| Crystal | Symmetry | Case | Method | Remark | Result |
|---|---|---|---|---|---|
| In₅GaP₃Sb₃ | #156 | +2.4% strain applied along the [0001] axis | r²SCAN | - | a 4.331 angstrom; lattice parameter c 21.94 angstrom; theoretical density 5.136 g/cc; mean nearest-neighbour distance 2.599 angstrom; shortest Ga–X distance (X in the first shell) 2.391 angstrom; distance from gallium to the furthest atom in its first coordination sphere 2.668 angstrom |
| ordered Mg₀.₅Hg₀.₅Se | #15 | - | GGA-PBEsol | - | theoretical density 6.566 g/cc; mean nearest-neighbour distance 2.530 angstrom; a 6.968 angstrom; length of lattice vector b 4.229 angstrom; lattice parameter c 13.22 angstrom; ∠(a, c) of the conventional cell 96.12 deg |
| La₃Ag₃Si₂Ge | #189 | - | GGA-PBEsol | - | polycrystalline shear modulus in the Voigt-Reuss-Hill approximation 38.01 GPa; Hill-averaged Young's modulus 98.45 GPa; elastic stiffness constant C11 109.6 GPa; elastic stiffness constant C12 52.49 GPa; elastic stiffness constant C13 66.70 GPa; elastic stiffness constant C33 142.1 GPa |
| Pt₃Ge | #74 | - | r²SCAN | doubtful: the average over energy may be far from the value at the Fermi level itself, and can even change the other way | density of electronic states g(E) within roughly 0.4 eV on either side of the Fermi level 0.307 states/eV per atom |